Computed values

Nd2Mn3FeSi4 [P-4m2] / r2SCAN / heat of formation: -0.60 eV atom⁻¹
zirconium(IV) silicate [I41/amd, No. 141] / r2SCAN / BTE-calculated LTC along the a axis at 300 K using r2SCAN: 20.14 W/(m K) / b-axis lattice thermal conductivity at 300 K from the Boltzmann transport equation with r2SCAN: 20.14 W/(m K) / c-axis phonon thermal conductivity κph at T = 300 K (Boltzmann transport equation, r²SCAN meta-GGA): 24.12 W/(m K) / Λ at κ_cum/κL = 0.5 (r2SCAN phonon BTE, 300 K): 54.6 nm / average LTC at 300 K excluding isotope scattering, from r2SCAN Boltzmann transport calculations: 21.89 W/(m K) / 4ph scattering rate Γ_4ph normalised by the total rate for heat-carrying modes at 300 K (BTE with r2SCAN force constants): 3.9 % [experiment: thermal conductivity 0.0401 W/(cm K) (zircon, single crystal, in the basal plane, 318.7 K, natural crystal with some impurity), thermal conductivity 4.05 W/(m K) (zircon, single crystal, along c, 311 K, natural mineral, high vacuum apparatus)]
CrP2O7 [P21, No. 4], temperature: 300 / Boltzmann equation in PET-OMat, on a structure that the potential relaxed and DFT didn't (remark: without scattering by spins) / mean phonon thermal conductivity κph at 300 K from the Peierls-Boltzmann equation with a learned interatomic potential: 3.16 W/(m K) / largest eigenvalue of the κl tensor at 300 K (MLIP + BTE): 4.99 W/(m K) / LTC in the most thermally resistive direction at 300 K from the phonon Boltzmann equation with MLIP force constants: 2.22 W/(m K) / κL anisotropy (max/min) at 300 K from the phonon BTE with an ML potential: 2.25 / average lattice thermal conductivity without isotope scattering at 300 K from the Boltzmann transport equation with a machine-learned interatomic potential: 3.17 W/(m K) / BTE-calculated a-axis lattice thermal conductivity κL at T = 300 K using a machine learning potential (MLP): 4.89 W/(m K)
tantalum niobium boride (TaNb2B6) [P6/mmm, No. 191] / r2SCAN+rVV10 / V/N: 9.2 Å³ per atom
Hf4BN3 [Pm-3m, No. 221], start: PBEsol / G0W0 from PBEsol / excited-electron lifetime at 2 eV from one-shot GW on top of PBEsol: 9.7 fs / hot-electron inelastic scattering length at 2 eV by G0W0 starting from PBEsol: 7.0 nm / PBEsol+G0W0 quasiparticle lifetime of holes 2 eV below the Fermi level: 12.7 fs / hole λ_inel (2 eV, G₀W₀ on PBEsol): 6.1 nm / hot-electron inelastic scattering length at 5 eV by G0W0 starting from PBEsol: 1.2 nm
RhPdSn intermetallic [Pnma, No. 62], (201) facet / r2SCAN / work function: 4.60 eV
calcium niobium oxide (CaNb3O6) [Immm, No. 71] / r2SCAN+rVV10 / largest atomic magnetic moment: 0.17 μ_B / magnetization: 0.00 T / energy of the lowest non-ferromagnetic order relative to the ferromagnetic state: -10 meV per magnetic atom
scandium telluride (Sc3Te4) [R3m, No. 160] / r2SCAN+rVV10 / shear modulus: 18 GPa / Young modulus: 46 GPa
magnesium vanadium boride (MgVB4) [P6/mmm, No. 191] / r2SCAN / net transport spin polarization along the majority-spin direction: 0.00 % / min. plasma freq. over all directions: 3.07 eV / maximum directional plasma frequency ωp,max: 4.05 eV / product of bulk resistivity and electron mean free path: 21.6 10⁻¹⁶ Ω m² / resistivity × electron MFP, best axis: 18.5 10⁻¹⁶ Ω m² / resistivity–mean free path product along the least favorable axis: 32.7 10⁻¹⁶ Ω m²
bismuth titanium niobium oxide (BiTiNbO6) [Pna21, No. 33] / r2SCAN+rVV10 / bulk modulus B0: 156 GPa
yttrium zinc oxide (Y2ZnO4) [C2/m, No. 12] / r2SCANh / calculated min. direct gap: 4.39 eV / calculated Eg^SOC: 4.39 eV / crystallographic density Dx: 5.20 g/cm3 / energy relative to the most stable decomposition products: 66 meV atom⁻¹
ThCu3 intermetallic [Cmcm, No. 63] / r2SCAN / V/N: 16.9 Å³ per atom
lead zirconium oxide (PbZrO4) [P21212, No. 18], without spin polarization / r2SCAN / V/N: 12.8 Å³ per atom
MgGaAl intermetallic [Pnma, No. 62] / r2SCAN / V/N: 18.3 Å³ per atom
SrAuO2 [C2/m], start: r²SCAN / G0W0 from r2SCAN / minimum direct gap from r²SCAN-based G₀W₀: 3.46 eV / direct QP gap minus fundamental QP gap (G_0W_0 from r2SCAN): 0.30 eV
SrCu4As2 [R-3m] / r2SCAN+rVV10, with independent particles / optical constant k of the film at 248 nm: 1.90 / index of refraction of the film at 248 nm: 2.05
silver cadmium aluminum sulfide (AgCd2AlS4) [I-42m, No. 121] / r2SCAN+rVV10 / crystallographic density Dx: 4.41 g/cm3 / energy relative to the most stable decomposition products: 0 meV atom⁻¹ / cohesive energy per atom: 3.58 eV atom⁻¹
AgSnON [Pmc21, No. 26] / HSE06 / largest principal value of the lattice thermal conductivity tensor at 300 K (HSE06, phonon BTE): 8.69 W/(m K) / HSE06 isotope effect P = κ_pure/κ_nat − 1 on the lattice thermal conductivity at 300 K: 1.4 %
Cu2InAlSeS3 [P1] / r2SCAN / max. principal κL (300 K, BTE, r2SCAN): 5.90 W/(m K)
zirconium tin oxide (ZrSnO4) [P2/c, No. 13] / HSE06 / calculated min. direct gap: 5.41 eV / calculated Eg^SOC: 5.25 eV
Ba4P2O [Cmce] / the Bethe-Salpeter equation for an X-ray absorption spectrum (on r2SCAN's bands) / BSE absorption cross-section at the first P K-edge peak: 0.25 Mb
C49 hafnium digermanide / r2SCAN+rVV10 / median-to-maximum ratio of the plasma frequencies along the three principal axes: 0.97 / flat-surface solar absorptance: 42 % / light transmittance τv of a layer of thickness 10 nm under daylight illumination: 17 % / plasmonic FOM (−Re ε/Im ε) at 633 nm: 0.00 / optical reflectivity at a wavelength of 633 nm: 57 % / ΔR between polarizations at 633 nm: 7 points
pyrite-type magnesium ditelluride / r2SCAN / heat of formation: -0.71 eV atom⁻¹
Rh13Pt3 intermetallic [Amm2, No. 38] / PBEsol / shear modulus: 160 GPa / Young modulus: 407 GPa